DFT results

ordered Li0.5K1.5S in P-4m2, No. 115 by HSE -> E_f -1.06 eV/atom
BZr in Cmcm, No. 63 by LDA -> E_f -0.73 eV/atom